DFT results

Within HISS, extra In atom at an interstitial site near the amorphous HfO2/amorphous In3GaZn2O8 interface (1.0 Å into the amorphous HfO2 from interface 1, bonded to 4 O at charge +3, bonded to 1 In + 3 O at charge +1) (remark: one site in one model; shallow levels aren't counted; includes a wider rearrangement of the stack) is found to have a stable defect charge at EF − EV = 0, with EV that of a-In3GaZn2O8 of 3 e and a stable charge state with the Fermi level at the conduction band minimum of a-In3GaZn2O8 of 1 e.